formula & space group & case & theory & remark & hole conductivity effective mass (directional harmonic mean) [mₑ] \\
\hline
Mg$_{2}$Zn$_{5}$STe$_{6}$ & Cm, monoclinic & - & r2SCAN & - & 0.401 \\
brannerite-type ZnV2O6 & C2/m & -1% uniaxial strain along [001] & mBJ & - & 1.499 \\
ilmenite-type LiNbO3 & R-3 & +1.5% uniaxial strain along [1-100] & mBEEF & doubtful & 1.873 \\
C5H12Cl2N4OZn & P-1 & at 1.5 GPa & mTASK & doubtful & 5.149 \\
Hf$_{2}$SnS$_{2}$Se$_{4}$ & P3m1, trigonal & - & r2SCAN+D3(BJ) & - & 0.294 \\
HfTi$_{2}$SiC$_{4}$ & P3m1, trigonal & - & r2SCAN-L & - & 1.213 \\
C3Br5AuClN & P21/m & - & r2SCAN+D3(BJ) & doubtful: the cell's symmetry or starting geometry may have kept it from a lower structure & 2.306 \\
Ba$_{2}$Sc$_{2}$S$_{5}$ & Ima2, orthorhombic & on the lattice of Ba2Lu2S5 & PBEsol & - & 0.477 \\
RbNaCu$_{2}$H$_{4}$ & F$\bar{4}$3m, cubic & - & PBEsol & - & 0.542 \\
PbCd$_{2}$ZnSe$_{4}$ & Cm, monoclinic & - & LDA & - & 0.584 \\
Tl$_{2}$NaSbO$_{4}$ & I$\bar{4}$, tetragonal & - & r2SCAN & doubtful: it relaxed to a cell whose proportions differ from the given one's by over 8% & 2.322 \\
NaAgI$_{6}$ & P$\bar{1}$, triclinic & +0.75% biaxial strain in the (001) plane & GLLB-SC & doubtful & 0.461 \\